DFT results

Q: What does AMSET (on r²SCAN's bands) give for Cu3HgI3 (C2/m)?
A: The electron mobility (μ$_e$) in the PD is 55.7 cm² V⁻¹ s⁻¹ and the photodiode hole mobility μ$_h$ is 12.8 cm² V⁻¹ s⁻¹.

Task: estimate the DFT-r2SCAN result for As1 Sc6 Se5 (#12).
Answer: formation energy -1.80 eV atom⁻¹

Task: estimate the DFT-r2SCAN result for Ac2 Hg5 (#63).
Answer: ω$_p$,mid/ω$_p$,max (principal values) 1, flat-surface solar absorptance 34 %, luminous transmittance in daylight (10 nm film) 26 %, plasmonic figure of merit −ε′/ε″ at 633 nm 0.59, reflectance at 633 nm 65 % and difference in %R between polarizations (λ = 633 nm) 11 points

Task: estimate the G0W0 from r²SCAN result for Ag1 Li2 (#191).
Answer: G0W0 quasiparticle lifetime of electrons 2 eV above the Fermi level 3.1 fs, mean free path for inelastic scattering of 2 eV electrons at the G0W0 level 3.3 nm, mean free path for inelastic scattering of 5 eV electrons at the G0W0 level 1.0 nm, G0W0 hole lifetime at 2 eV 3.2 fs and inelastic scattering length of holes at 2 eV in the G0W0 approximation 2.8 nm

Q: What does perturbation theory (r²SCAN) give for Ge1 Mg1 Na2 O4 (#7)?
A: The high-frequency dielectric constant used as input to AMSET is 2.6.

Q: What does the Boltzmann equation for a metal (on r²SCAN's electron-phonon coupling, with PBEsol's spin-orbit correction) give for Hf2AlC MAX phase (P63/mmc)?
A: The electron mean free path λ at 300 K (r2SCAN, with any SOC correction) is 11.0 nm, the intrinsic (phonon-limited) resistivity ρ$_e$-ph at T = 300 K (r²SCAN plus SOC correction, if any) is 16.48 uOhm cm, the r2SCAN resistivity of a square wire of width 8 nm at 300 K, including any spin-orbit correction is 22.1 uOhm cm, the electron Drude lifetime τ$_D$ at T = 300 K from r2SCAN, with spin–orbit correction if any is 16.7 fs, the r2SCAN electrical resistivity anisotropy ratio (max/min, including any SOC correction) is 4.36 and the phonon-limited resistivity at 300 K along the most conductive direction (r2SCAN, with any spin-orbit correction) is 12.25 uOhm cm.

Task: estimate the Meep, on r²SCAN result for Cu1 Pt2 Zr1 (#123).
Answer: photomask dense-line image contrast 92.7 % and mask ΔBF between two pitches 10.7 nm

Q: What does r²SCAN with the coupling to phonons give for Ca5 Rh2 (#15)?
A: The γ (r2SCAN, with SOC correction if any) is 9.54 mJ/(mol K²).

Q: What does DFT-r2SCAN give for Al6 Co1 Ga2 (#2)?
A: The bulk modulus is 77 GPa.

Q: What does Boltzmann equation in r²SCAN give for Ag2 Cd1 Ge1 Te4 (#121) (temperature: 300) (remark: without scattering by electrons)?
A: The direction-averaged lattice contribution to the thermal conductivity at 300 K from Boltzmann transport theory at the r2SCAN level is 1.08 W/mK, the lattice thermal conductivity along the least conductive direction at 300 K (r2SCAN) is 0.95 W/mK and the maximum-to-minimum directional phonon thermal conductivity ratio at 300 K from the r²SCAN functional is 1.21.

Q: What does DFT-r2SCAN give for B1 Be1 W2(104) surface (#38)?
A: The surface formation energy is 3.57 J/m^2.

Task: estimate the r²SCAN+rVV10 result for Cl2 I2 Nb1(031) surface (#71).
Answer: surface formation energy 0.15 J/m^2

Q: What does DFT-HSE06 give for Ge1 Te4 Zn2 (#121)?
A: The magnetic moment per atom is 0.00 μ_B/atom.

Task: estimate the DFT-HSE06 result for Ba6 Ga4 O15 Y2 (#13).
Answer: formation energy -2.72 eV atom⁻¹

Task: estimate the DFT-r2SCAN result for B2 Co1 Re1 W1 (#44).
Answer: magnetic moment per atom 0.00 μ_B/atom

Q: What does DFT-r2SCAN give for Hg3 Li1 (#194)?
A: The mean atomic volume is 21.5 Å³ per atom.

Q: What does r²SCAN+U give for CuCo2O4 (I41/amd)?
A: The mean atomic volume is 9.2 Å³ per atom.

Q: What does r²SCAN+rVV10 give for BaAsF (P21/m)?
A: The bulk modulus is 45 GPa.

Task: estimate the r²SCAN+U, with HSE06's ε∞ result for O7 W2 Y2 (#12).
Answer: highest zone-centre vibrational frequency including the LO shift 788 1/cm and maximum principal refractive index n$_{max}$ 2.54

Q: What does r²SCAN+rVV10 give for corundum-type Mg4Ta2O9 (P-3c1)?
A: The density ρ is 6.25 g/cc, the formation energy ΔE$_{cp}$ relative to the most competing phases is -22 meV/atom and the energy of cohesion is 6.45 eV atom⁻¹.

Task: estimate the perturbation theory (r²SCAN) result for Hg1 Mg2 Se3 (#9).
Answer: high-frequency dielectric constant used as input to AMSET 5.6

Task: estimate the r²SCAN+rVV10 result for TaS2 (P-6m2).
Answer: transparency bandwidth above the lowest plasmon energy 0.71 eV, width of the spectral range with hyperbolic behavior 0.46 eV, chroma C* 4, L* 59, a* -1 and CIELAB yellow-blue coordinate b* -3

Q: What does DFT-r2SCAN give for C2 Si1 Ta4 (#63)?
A: The 300 K resistivity of 8-nm-wide square nanowires calculated with the r²SCAN functional is 69.2 uOhm cm.

Q: What does DFT-r2SCAN give for the (110) surface of B2 ScMg (Pm-3m)?
A: The surface formation energy is 1.09 J/m^2.

Task: estimate the rev-vdW-DF2 result for Ga2Te5 (C2/m).
Answer: magnetic moment per atom 0.00 μ_B/atom

Q: What does Boltzmann equation in the hybrid HSE06 give for B2 Mg1 O6 Sn1 (#148)?
A: The ratio of coherences' conductivity κ$_C$ to total lattice thermal conductivity at 300 K (Boltzmann equation, HSE06) is 1.81 %, the ratio of κ$_L$ along the most conductive direction to that along the least conductive at 300 K (Boltzmann transport, HSE06) is 1.49, the lowest principal lattice thermal conductivity κ$_{lat}$ at T = 300 K with the HSE06 hybrid functional is 10.72 W/mK, the mean relative phonon linewidth at 300 K (BTE, HSE06) is 0.86 % and the direction-averaged lattice thermal conductivity κ$_{lat}$ at 300 K from the HSE06 phonon BTE is 14.20 W/mK.

Q: What does Eliashberg theory (on r²SCAN's linear response, with PBEsol's spin-orbit correction) give for L21 YAu$_2$In?
A: The γ (r2SCAN, with SOC correction if any) is 7.08 mJ/(mol K²), the anisotropic Eliashberg Tc with the r2SCAN functional (incl. SOC correction, if any) is 2.4 K, the electron-phonon coupling constant λ is 0.85, the superconducting transition temperature from isotropic Eliashberg theory is 2.4 K, the relative spread of the superconducting gap over the Fermi surface (r2SCAN, with any SOC correction) is 58 % and the clean-limit London penetration depth (r2SCAN, with any spin-orbit correction) is 43 nm.

Q: What does DFT-r2SCAN give for ZrNb2C3 (Immm)?
A: The intrinsic resistivity at 300 K is 24.8 uOhm cm.

Task: estimate the DFT-HSE06 result for stannite Cu2ZnGeS4 (I-42m).
Answer: calculated lowest direct bandgap 1.71 eV, density ρ 4.32 g/cc and formation energy ΔE$_{cp}$ relative to the most competing phases 6 meV/atom
In the lab, it shows a band gap of 2.25 eV (stannite, 300 K, direct) and a density of 4.354 g/cm³ (stannite, 300 K, X-ray).

Task: estimate the r²SCAN+rVV10 result for Cd4Te3Se (Pmm2).
Answer: formation energy -0.56 eV atom⁻¹

Q: What does DFT-r2SCAN give for the (10-13) surface of ZrTi2N (P63/mmc)?
A: The surface formation energy is 1.89 J/m^2.

Q: What does r²SCAN+rVV10 give for Be1 O2 Zn1 (#122)?
A: The calculated bandgap energy is 3.35 eV.